Calculated properties

ferroelectric orthorhombic HfO₂, Sc_Hf–V_O center, lowest-energy structure taken separately for each charge; HSE06 hybrid DFT (remark: not checked against measurements); P_min (q = +1, E_F at VBM), lowest principal value of the elastic dipole tensor P_ij (P > 0 for expansion) -5.6 eV; intermediate principal value of the elastic dipole tensor (positive = expansive) for charge state +1, Fermi level at the VBM 2.3 eV; largest elastic dipole eigenvalue at charge +1, Fermi energy at the valence-band maximum (positive if the lattice expands) 4.4 eV
4H-SiC (#186), O_C–Sc_Si center, lowest-energy structure taken separately for each charge; r2SCAN meta-GGA (remark: not checked against measurements); P_min (q = +1, E_F at VBM), lowest principal value of the elastic dipole tensor P_ij (P > 0 for expansion) 0.3 eV; intermediate principal value of the elastic dipole tensor (positive = expansive) for charge state +1, Fermi level at the VBM 10.0 eV; largest elastic dipole eigenvalue at charge +1, Fermi energy at the valence-band maximum (positive if the lattice expands) 16.6 eV
GaN, Ca_Ga–F_N center, lowest-energy structure taken separately for each charge; DD-r2SCAN (remark: not checked against measurements); P_min (q = -1, E_F at VBM), lowest principal value of the elastic dipole tensor P_ij (P > 0 for expansion) 11.3 eV; intermediate principal value of the elastic dipole tensor (positive = expansive) for charge state -1, Fermi level at the VBM 17.7 eV; largest elastic dipole eigenvalue at charge -1, Fermi energy at the valence-band maximum (positive if the lattice expands) 25.8 eV
AlN, Ga_Al–Nᵢ center, lowest-energy structure taken separately for each charge; HSE06 hybrid DFT (remark: not checked against measurements); P_min (q = +2, E_F at VBM), lowest principal value of the elastic dipole tensor P_ij (P > 0 for expansion) 10.4 eV; intermediate principal value of the elastic dipole tensor (positive = expansive) for charge state +2, Fermi level at the VBM 11.5 eV; largest elastic dipole eigenvalue at charge +2, Fermi energy at the valence-band maximum (positive if the lattice expands) 32.7 eV
Ge, Si_Ge–Fᵢ center, lowest-energy structure taken separately for each charge; DD-r2SCAN; P_min (q = +1, E_F at VBM), lowest principal value of the elastic dipole tensor P_ij (P > 0 for expansion) 3.0 eV; intermediate principal value of the elastic dipole tensor (positive = expansive) for charge state +1, Fermi level at the VBM 3.0 eV; largest elastic dipole eigenvalue at charge +1, Fermi energy at the valence-band maximum (positive if the lattice expands) 15.0 eV